With DFT-PBEsol, we obtain for a substitutional tungsten impurity at the niobium site (site 1 of 2) in TaNbN2 in #187 (1/12 substitution) a computed HOMO-LUMO gap of 0.000 eV.
Calculations on MnZn4Se5 in #160 with DFT-PBE yield a computed HOMO-LUMO gap of 0.148 eV and a computed widest gap in the density of states around EF of 0.358 eV.
With DFT-PBEsol, we obtain for a substitutional antimony impurity at the tin site (site 1 of 2) in SnSi2 in #156 (12.5% Sb substitution) a computed HOMO-LUMO gap of 0.000 eV.
With DFT-PBEsol, we obtain for a neutral tin-on-germanium antisite defect (next to 2 Si and 2 Sn) in SnSi3Ge4 in #25 (32 atoms/cell) a computed HOMO-LUMO gap of 0.076 eV.
With LAK, we obtain for B substituting for Ge (next to 6 Te) in SnGe2SeTe2 in P3m1 (12.5% B) a computed HOMO-LUMO gap of 0.000 eV.
With PBEsol0, we obtain for a neutral vacant silicon site (site 5 of 10) in SnGeSi14 in #8 (32 atoms/cell) (remark: doubtful: the step to a band edge, which was taken from another method's bands, may not hold here) a computed HOMO-LUMO gap of 0.000 eV.
With PBE0+D3(BJ)-ATM, we obtain for a neutral tellurium-on-copper antisite defect in Na2Cu2TeO6 in #12 (33 atoms/cell) a computed HOMO-LUMO gap of 0.000 eV, a total spin moment ms of the cell of 1 μ_B and a maximum atom-resolved spin moment of 0.738 μ_B.
With DFT-PBEsol, we obtain for Te substituting for Sb in zinc-blende InSb in F-43m (1 in 16) a computed HOMO-LUMO gap of 0.000 eV.
With DFT (LDA), we obtain for a neutral vacant indium site in InN in #216 (32 atoms/cell) a computed HOMO-LUMO gap of 0.139 eV.
Calculations on a neutral Pd interstitial in tetragonal PdO in P42/mmc (32-atom cell) with DFT-PBE yield a computed HOMO-LUMO gap of 0.000 eV.
Calculations on a substitutional bismuth impurity at the tellurium site (site 1 of 2) in W4S3Se3Te2 in #156 (1/6 substitution) with vdW-DF-cx (remark: doubtful: the moment doesn't fit the electron count, so bands are partly filled on this k-mesh) yield a computed HOMO-LUMO gap of 0.000 eV.
Calculations on a substitutional gold impurity at the zinc site in Ba2ZnSb2 in #15 (1/6 substitution) with DFT-PBEsol yield a computed HOMO-LUMO gap of 0.000 eV.
With DFT-PBEsol, we obtain for a neutral Sn vacancy in SnTe in R-3m (under +0.75% of biaxial strain in the (0001) plane, 32-atom cell) a computed HOMO-LUMO gap of 0.000 eV.
Calculations on a neutral Ge vacancy (site 4 of 15) in SnGe15 in P3m1 (48-atom cell) with DFT-PBEsol (remark: doubtful: the moment doesn't fit the electron count, so bands are partly filled on this k-mesh) yield a computed HOMO-LUMO gap of 0.000 eV.
With HSE06@PBE, we obtain for a neutral vacant arsenic site (site 2 of 2) in Cs3As5O9 in #157 (34 atoms/cell) a computed HOMO-LUMO gap of 2.105 eV, a total spin moment ms of the cell of 1 μ_B and a maximum atom-resolved spin moment of 0.339 μ_B.
Calculations on MgHg4Te5 in #119 with DFT-PBE yield a computed HOMO-LUMO gap of 0.000 eV.
Calculations on a neutral Si vacancy (site 4 of 6) in Si6Ge5Sn in P3m1 (36-atom cell) with DFT-PBEsol (remark: doubtful: the moment doesn't fit the electron count, so bands are partly filled on this k-mesh) yield a computed HOMO-LUMO gap of 0.000 eV.
With DFT (LDA), we obtain for a substitutional arsenic impurity at the sulfur site (site 1 of 3) in Na2Cu4S3 in #12 (8.33% As substitution) a computed HOMO-LUMO gap of 0.000 eV.
Calculations on As substituting for Se (site 1 of 4) in SnPtS2Se2 in P3m1 (1 in 12) with PBE+D3(BJ) yield a computed HOMO-LUMO gap of 0.000 eV.
With PBEsol+D3(BJ), we obtain for Si substituting for Ga in In3GaSe3S in P3m1 (1 in 4) a computed HOMO-LUMO gap of 0.000 eV.
Calculations on wurtzite GaAs in #186 with DFT-PBEsol yield a computed HOMO-LUMO gap of 0.035 eV.
Calculations on a neutral vacant arsenic site (site 2 of 4) in AlGaAs2 in #8 (32 atoms/cell) with DFT (LDA) yield a computed HOMO-LUMO gap of 0.000 eV.
Calculations on a neutral Zn-on-Sn antisite in ZnSnS3 in R3c (30-atom cell) with DFT-HSE06 yield a computed HOMO-LUMO gap of 0.000 eV.
Calculations on CdIn6As4Sb3 in #1 (pair in the close arrangement) with DFT-PBE yield a computed HOMO-LUMO gap of 0.000 eV.
Calculations on a substitutional chlorine impurity at the selenium site (site 2 of 2) in Cd3S2Se in #156 (25% Cl substitution) with DFT-PBEsol yield a computed HOMO-LUMO gap of 0.000 eV.
With HSEsol, we obtain for In4GaAs2Sb3 in #8 a computed HOMO-LUMO gap of 0.083 eV.
Calculations on InAlAsSb in P3m1 with SCAN yield a computed HOMO-LUMO gap of 0.000 eV.
Calculations on a neutral vacant arsenic site (site 3 of 3) in Ga5As3Sb2 in #8 (30 atoms/cell) with PBEsol+D3 yield a computed HOMO-LUMO gap of 0.000 eV.
Calculations on a substitutional iridium impurity at the palladium site in CaPdBr6 in #148 (1/4 substitution) with DFT-HSE06 yield a computed HOMO-LUMO gap of 0.900 eV, a total spin moment ms of the cell of 1 μ_B and a maximum atom-resolved spin moment of 0.609 μ_B.
With DFT-PBE, we obtain for a neutral vacant nitrogen site in AlBNP in #156 (biaxial ε∥ = -1%, (0001) plane in the ordered lattice's basis, cell size 36 atoms) a computed HOMO-LUMO gap of 0.000 eV.
Calculations on a substitutional nitrogen impurity at the germanium site in SiGe in #12 (biaxially strained by -1% in the (11-20) plane ({110} in cubic notation), 25% replaced by nitrogen) with DFT-r2SCAN yield a computed HOMO-LUMO gap of 0.000 eV.
Calculations on a neutral vacant oxygen site (next to 2 Ti) in LiBiTi2O6 in #6 (30 atoms/cell) with DFT-HSE06 yield a computed HOMO-LUMO gap of 2.282 eV.